orthorhombic SnHf₂O₆ (Pnnm) / r2SCAN / formation energy -3.1 eV/atom
YC12I (P3) / r2SCAN+rVV10 / density 3.48 g/cm³ / cohesive energy 7.20 eV/atom / states at Fermi level 0.099 per eV per atom
hexagonal HfBaCl₆ (P6₃/m) / r2SCAN+rVV10 / net magnetic moment 0.0 μB/atom
rhombohedral Mn₃Na₂F₁₂ (R3) / r2SCAN+U (remark: the magnetic order is undecided) / net magnetic moment 0.3 μB/atom
orthorhombic CrFe₂MgO₆ (Pna2₁) / r2SCAN / density 4.60 g/cm³ / energy above competing phases 85 meV/atom / cohesive energy 5.19 eV/atom
tetragonal La₂Sb (I4/mmm) / PBE / density 6.72 g/cm³ / energy above competing phases -9 meV/atom / cohesive energy 4.63 eV/atom / states at Fermi level 1.47 per eV per atom; vs experimental value: density = 6.87 g/cm³ (298 K, X-ray density)
monoclinic Fe₂BiLaO₆ (Cm) / r2SCAN / formation energy -2.1 eV/atom
tetragonal TlRbSe₂ (I4/mcm) / r2SCAN+rVV10 / volume 30 Å³/atom
rhombohedral Ag₂Lu₂CaS₅ (R3m) / r2SCAN / net magnetic moment 0.0 μB/atom
hexagonal YCsBr₃ (P6₃/mmc) / r2SCAN+rVV10 / density 4.31 g/cm³ / energy above competing phases 99 meV/atom / cohesive energy 3.84 eV/atom
monoclinic IO₃ (C2/m) / diffusion Monte Carlo on cohesion (with LDA's fixed nodes) / cohesive energy by diffusion Monte Carlo 2.23 eV per atom
monoclinic Fe₅Pb₂O₉ (Cm) / r2SCAN+U / volume 14 Å³/atom
monoclinic WHgO₄ (C2/c) / PBEsol / density 9.16 g/cm³; vs experimental value: density = 9.212 g/cm³ (monoclinic)
tetragonal Ag₂BaAs₂ (I4/mmm) / r2SCAN+rVV10 / net magnetic moment 0.0 μB/atom
rhombohedral LuCsO₂ (R3̄m) / r2SCAN / net magnetic moment 0.0 μB/atom
rhombohedral AlLaGeI₂ (R3m) / r2SCAN+D4 / net magnetic moment 0.0 μB/atom